{"formula": "LaLu0.125Sc0.875O3", "sg": "Pnma", "case": "random alloy", "xc": "r2SCAN", "mixing enthalpy [meV per atom]": 3.5, "enthalpic interaction parameter [eV per shared site]": 0.158, "density ρ [g cm⁻³]": 6.11, "(V − V_Vegard)/V_Vegard [%]": 0.1}
{"formula": "Ir0.5Pd0.5Ge", "sg": "Pnma, #62", "case": "random mixed crystal", "xc": "r2SCAN", "mixing enthalpy [meV per atom]": -40.2, "enthalpic interaction parameter [eV per shared site]": -0.321, "density ρ [g cm⁻³]": 11.67, "(V − V_Vegard)/V_Vegard [%]": -0.6}
{"formula": "ZnSnSb0.208As1.792", "sg": "I-42d, #122", "case": "random mixed crystal", "xc": "r2SCAN+rVV10", "mixing enthalpy [meV per atom]": 7.5, "enthalpic interaction parameter [eV per shared site]": 0.160, "density ρ [g cm⁻³]": 5.58, "(V − V_Vegard)/V_Vegard [%]": 0.0}
{"formula": "SrMg2Sb0.476As1.524", "sg": "P-3m1, #164", "case": "random mixed crystal", "xc": "r2SCAN+rVV10", "mixing enthalpy [meV per atom]": 14.0, "enthalpic interaction parameter [eV per shared site]": 0.193, "density ρ [g cm⁻³]": 3.94, "(V − V_Vegard)/V_Vegard [%]": 0.1}